third intermediate in the aqueous cleavage of the Si-Ge bond of Si(OSiH3)(GeH3)2-GeH3 (a cluster model of SiGe under its native oxide) by HF2⁻, 3 further explicit waters, etchant at 1 mol/L, associative path; at this point: with the bond broken and a new group on the center
functional: ωB97M-V/SMD//B3LYP-D4
intrinsic atomic orbital (IAO) charge on the Si center: 1.23 e
leaving-germanium IAO charge: -0.30 e